Calculated properties

Task: estimate the LAK on r²SCAN geometries result for an In atom (bonded to 5 O; to 6 O without the defect; 2.66 Å from the defect) at interstitial H (charge +1; as a hydroxyl; nearest metals In at 2.5 Å, In at 2.7 Å, In at 2.7 Å, Zn at 2.8 Å and Zn at 3.0 Å) in amorphous In-Ga-Zn oxide (In:Ga:Zn = 5:1:6) (remark: such values missed their lab check, which had only other elements; a learned potential made the glass).
Answer: quadrupole coupling C_Q of ¹¹⁵In 318 MHz

Q: What does hybrid DFT (HSE06) give for interstitial H next to interstitial N in wurtzite AlN (space group P63mc) (charge +1, spin 1/2, about C1 symmetry, nucleus: Al with 4 N at 1.85 to 1.87 Å, 1.85 Å from the atom with the most spin) (remark: the isotropic part lacks core polarization)?
A: The principal ²⁷Al hyperfine value (smallest in size) is -22.4 MHz, the principal ²⁷Al hyperfine value (middle in size) is -23.8 MHz and the principal ²⁷Al hyperfine value (largest in size) is -24.3 MHz.